Ba$_{2}$Mg$_{4}$GeSi$_{3}$ (P$\bar{4}$m2, No. 115) by r²SCAN -> states at the Fermi level per eV per atom of its element (Ba 5d) 0.14, states at the Fermi level per eV per atom of its element (Ge 4s) 0.048, states at the Fermi level per eV per atom of its element (Ge 4p) 0.46, states at the Fermi level per eV per atom of its element (Si 3p) 0.46
MnNi$_{8}$Al$_{2}$ (C2/m, No. 12) by r²SCAN -> states at the Fermi level per eV per atom of its element (Mn 3d) 0.31, states at the Fermi level per eV per atom of its element (Ni 3d) 0.70, states at the Fermi level per eV per atom of its element (Al 3p) 0.23
YNiZn (Pmma) by r²SCAN -> states at the Fermi level per eV per atom of its element (Y 4d) 0.83, states at the Fermi level per eV per atom of its element (Ni 3d) 0.42, states at the Fermi level per eV per atom of its element (Zn 3d) 0.010
La$_{6}$Sn$_{2}$GeTe$_{3}$ (C2/m, No. 12) by r2SCAN+rVV10 -> states at the Fermi level per eV per atom of its element (La 5d) 0.14, states at the Fermi level per eV per atom of its element (La 4f) 0.028, states at the Fermi level per eV per atom of its element (Sn 5s) 0.00, states at the Fermi level per eV per atom of its element (Sn 5p) 0.25, states at the Fermi level per eV per atom of its element (Ge 4s) 0.00, states at the Fermi level per eV per atom of its element (Ge 4p) 0.11
K$_{8}$Au$_{2}$OSe (Cmmm, No. 65) by r²SCAN -> states at the Fermi level per eV per atom of its element (Au 5d) 0.006, states at the Fermi level per eV per atom of its element (O 2p) 0.12, states at the Fermi level per eV per atom of its element (Se 4p) 0.17
YPd$_{2}$B (P6$_{2}$22, No. 180) by r²SCAN -> states at the Fermi level per eV per atom of its element (Y 4d) 0.41, states at the Fermi level per eV per atom of its element (Pd 4d) 0.063, states at the Fermi level per eV per atom of its element (B 2p) 0.16
Ni$_{7}$SbP$_{2}$ (I4/mmm, No. 139) by r²SCAN -> states at the Fermi level per eV per atom of its element (Ni 3d) 0.66, states at the Fermi level per eV per atom of its element (Sb 5s) 0.062, states at the Fermi level per eV per atom of its element (Sb 5p) 0.34, states at the Fermi level per eV per atom of its element (P 3p) 0.37
MnNi$_{2}$Ga$_{2}$ (P$\bar{3}$m1, No. 164) by r²SCAN -> states at the Fermi level per eV per atom of its element (Mn 3d) 0.35, states at the Fermi level per eV per atom of its element (Ni 3d) 0.37, states at the Fermi level per eV per atom of its element (Ga 4s) 0.049, states at the Fermi level per eV per atom of its element (Ga 4p) 0.29